1. bilayer of H-MoSeTe (Te-Mo-Se from the bottom) on H-MoSeTe (Se-Mo-Te from the bottom) in AbA BcB stacking, sites labeled bottom to top, uppercase for anions and lowercase for cations: rev-vdW-DF2 with spin-orbit coupling (remark: not checked against measurements) valence band splitting at the K point (top two bands) 51 meV, electrostatic potential offset Δφ of the upper layer relative to the lower (averaged over atomic positions) -30.0 mV
2. a bilayer of MoSSe (Se-Mo-S from the bottom) on MoSSe (S-Mo-Se from the bottom) in AbA BcB stacking, under a vertical pressure of 4 GPa, sites lettered from the bottom, anions in capitals: rev-vdW-DF2 with spin-orbit coupling (remark: not checked against measurements) valence band splitting at the K point (top two bands) 102 meV, electrostatic potential offset Δφ of the upper layer relative to the lower (averaged over atomic positions) -73.4 mV